First-principles data

Crystal  Theory  Remark  Result
elementary step BH2OC(CH3)(CHC(CH3)(O))* → BHOC(CH3)(CHC(CH3)(O))* + H* over the Ru(10-15) slab  harmonic transition-state theory on optB88-vdW//rev-vdW-DF2  the same calculation in rev-vdW-DF2 missed its lab check on barriers  base-10 logarithm of the forward reaction rate constant in s⁻¹ at 200 °C 12.8; base-10 logarithm of the forward reaction rate constant in s⁻¹ at 300 °C 13.0; base-10 logarithm of the forward reaction rate constant in s⁻¹ at 400 °C 13.0; log₁₀(k_−1/s⁻¹), reverse step, per site with θ = 1 for each reacting adsorbate, T = 300 °C 9.0; base-10 logarithm of the reactive sticking coefficient at 300 °C 0.0
the reaction MoN* → Mo* + N* on Mo(111)  harmonic transition-state theory on rev-vdW-DF2  this method missed its lab check on barriers  base-10 logarithm of the forward reaction rate constant in s⁻¹ at 200 °C 4.6; base-10 logarithm of the forward reaction rate constant in s⁻¹ at 300 °C 6.0; base-10 logarithm of the forward reaction rate constant in s⁻¹ at 400 °C 7.1; log₁₀(k_−1/s⁻¹), reverse step, per site with θ = 1 for each reacting adsorbate, T = 300 °C 3.2
the reaction cyclo[C(C)CCHCHCH]* → CCHCHCHCC* on Ir(211)  harmonic transition-state theory on r²SCAN+rVV10//rev-vdW-DF2  the same calculation in rev-vdW-DF2 missed its lab check on barriers  base-10 logarithm of the forward reaction rate constant in s⁻¹ at 200 °C 1.1; base-10 logarithm of the forward reaction rate constant in s⁻¹ at 300 °C 3.3; base-10 logarithm of the forward reaction rate constant in s⁻¹ at 400 °C 4.9; log10 kr (s⁻¹) for the reverse reaction at 300 °C 3.0
reaction Rh(Cp)* → Rh* + (Cp)* on Rh(111)  harmonic transition-state theory on RPBE//rev-vdW-DF2  DFT didn't follow the whole path  base-10 logarithm of the forward reaction rate constant in s⁻¹ at 200 °C -1.6; base-10 logarithm of the forward reaction rate constant in s⁻¹ at 300 °C 0.7; base-10 logarithm of the forward reaction rate constant in s⁻¹ at 400 °C 2.3; log₁₀(k_−1/s⁻¹), reverse step, per site with θ = 1 for each reacting adsorbate, T = 300 °C 7.6